Calculated properties

r2SCAN run on Li3Cu8 (P-1, No. 2), (1-30)-oriented surface finished: electron work function = 3.75 eV